Simulation summary

Task: estimate the rev-vdW-DF2 result for CH$_{2}$CH* → CH$_{2}$* + CH* on Si-terminated tetragonal WSi$_{2}$(112) (remark: the surface itself rearranges).
Answer: breaking C–C bond length in the transition state 1.82 Å, magnitude of the TS imaginary frequency with the slab atoms held fixed 342 cm⁻¹, net atomic Bader charges summed over the adsorbate in the transition state -1.88 e and zero-point vibrational energy correction to the forward reaction barrier -0.07 eV

Q: What does rev-vdW-DF2 give for cyclo[CCCHCHCH]* → CCHCHCHC* on the Si-terminated (10$\bar{1}$2) slab of TaSi$_{2}$?
A: The breaking C–C bond length in the transition state is 1.98 Å, the magnitude of the TS imaginary frequency with the slab atoms held fixed is 325 cm⁻¹, the net atomic Bader charges summed over the adsorbate in the transition state is -1.90 e and the zero-point vibrational energy correction to the forward reaction barrier is -0.12 eV.

Task: estimate the rev-vdW-DF2 result for CCCCC* dissociation into CCC* and C2* on Ir(111).
Answer: breaking C–C bond length in the transition state 2.20 Å, magnitude of the TS imaginary frequency with the slab atoms held fixed 259 cm⁻¹, net atomic Bader charges summed over the adsorbate in the transition state -1.22 e and zero-point vibrational energy correction to the forward reaction barrier -0.09 eV

Task: estimate the rev-vdW-DF2 result for CH$_{3}$C(CH$_{2}$)N(ads) → CH$_{3}$CN(ads) + CH$_{2}$(ads) on CoSi$_{2}$(111) with Si termination.
Answer: breaking C–C bond length in the transition state 2.05 Å, magnitude of the TS imaginary frequency with the slab atoms held fixed 323 cm⁻¹, net atomic Bader charges summed over the adsorbate in the transition state -1.75 e and zero-point vibrational energy correction to the forward reaction barrier -0.10 eV

Task: estimate the rev-vdW-DF2 result for CH$_{3}$C(C)CH* dissociation into CH$_{3}$CC* and CH* on Ni(111).
Answer: breaking C–C bond length in the transition state 2.04 Å, magnitude of the TS imaginary frequency with the slab atoms held fixed 268 cm⁻¹, net atomic Bader charges summed over the adsorbate in the transition state -0.86 e and zero-point vibrational energy correction to the forward reaction barrier -0.07 eV

Q: What does rev-vdW-DF2 give for chain-C6(ad) → 2 CCC(ad) on rhodium (111) (chain-C6: a chain of bare carbon atoms) (remark: the surface itself rearranges)?
A: The breaking C–C bond length in the transition state is 2.05 Å, the magnitude of the TS imaginary frequency with the slab atoms held fixed is 408 cm⁻¹, the net atomic Bader charges summed over the adsorbate in the transition state is -1.24 e and the zero-point vibrational energy correction to the forward reaction barrier is -0.05 eV.

Task: estimate the rev-vdW-DF2 result for CCCCC(ads) → CCC(ads) + C2(ads) on Mo$_{3}$Si(110) with Si termination (remark: the barrier may be far too high, as the path may not begin at the reactant's lowest pose).
Answer: breaking C–C bond length in the transition state 2.20 Å, magnitude of the TS imaginary frequency with the slab atoms held fixed 391 cm⁻¹, net atomic Bader charges summed over the adsorbate in the transition state -4.14 e and zero-point vibrational energy correction to the forward reaction barrier -0.08 eV

Q: What does rev-vdW-DF2 give for C$_{2}$H$_{4}$(ads) → 2 CH$_{2}$(ads) on RuAl(100) with Al termination?
A: The breaking C–C bond length in the transition state is 2.58 Å, the magnitude of the TS imaginary frequency with the slab atoms held fixed is 360 cm⁻¹, the net atomic Bader charges summed over the adsorbate in the transition state is -1.89 e and the zero-point vibrational energy correction to the forward reaction barrier is -0.14 eV.

Task: estimate the rev-vdW-DF2 result for splitting of CH$_{3}$C(CH)CH$_{2}$* into CH$_{3}$CCH$_{2}$* + CH* on the mixed nitrogen/titanium-terminated TiN(100) surface.
Answer: breaking C–C bond length in the transition state 2.12 Å, magnitude of the TS imaginary frequency with the slab atoms held fixed 234 cm⁻¹, net atomic Bader charges summed over the adsorbate in the transition state -0.37 e and zero-point vibrational energy correction to the forward reaction barrier -0.02 eV

Q: What does rev-vdW-DF2 give for the elementary step CCN* → CN* + C* on IrAl(110) with mixed Al/Ir termination (remark: the surface itself rearranges)?
A: The breaking C–C bond length in the transition state is 1.83 Å, the magnitude of the TS imaginary frequency with the slab atoms held fixed is 307 cm⁻¹, the net atomic Bader charges summed over the adsorbate in the transition state is -1.22 e and the zero-point vibrational energy correction to the forward reaction barrier is -0.06 eV.

Q: What does rev-vdW-DF2 give for the reaction CHCHC* → C2H2* + C* on Si-terminated hexagonal MoSi2(10-11) (remark: the saddle has no imaginary mode on a rigid slab; the barrier may be too low, as DFT didn't follow the whole path)?
A: The breaking C–C bond length in the transition state is 2.89 Å, the net atomic Bader charges summed over the adsorbate in the transition state is -3.64 e and the zero-point vibrational energy correction to the forward reaction barrier is -0.10 eV.

Task: estimate the rev-vdW-DF2 result for the reaction CHCHO* → HCO* + CH* on Mo(111).
Answer: breaking C–C bond length in the transition state 2.07 Å, magnitude of the TS imaginary frequency with the slab atoms held fixed 220 cm⁻¹, net atomic Bader charges summed over the adsorbate in the transition state -1.74 e and zero-point vibrational energy correction to the forward reaction barrier -0.12 eV